DFT results

compound, space group, system, theory, result
rhombohedral MgTiN2, R-3m, -, PET-OMat-S (machine-learned potential), atomic volume 10 Å³/atom
rhombohedral Sc3Ti5N8, R-3m, "O_N defect (next to 3 Sc and 3 Ti), O doping level: 12.5%", GGA-PBEsol, "near-Fermi-level density of states (DOS, window half-width ≈ 0.4 eV) 0.366 states/eV per atom"